formula & functional & remark & reaction barrier measured from the adsorbed reactant [eV] \\
\hline
elementary step *HCO → *CH + *O on tetragonal-phase MoSi$_2$(110) with mixed Mo/Si termination & r2SCAN+rVV10//rev-vdW-DF2 & the same calculation in rev-vdW-DF2 missed its lab check & 0.50 \\